* NbBaSbO6 in No. 149: r2SCAN meta-GGA (remark: doubtful: the cell and its end members may not have kept one structure) alloy formation enthalpy from the P-31m parent compounds BaSb2O6 and BaNb2O6 38.76 meV per atom